Calculated properties

Task: estimate the PET-OMat-S (machine-learned potential) result for intermetallic Zr3VCo2 (Fmm2, orthorhombic).
Answer: E_form -0.14 eV per atom

Q: What does PET-OMAD-S (machine-learned potential) give for intermetallic Pt8CuAg3Ga4 (Immm, orthorhombic)?
A: The E_form is -0.38 eV per atom.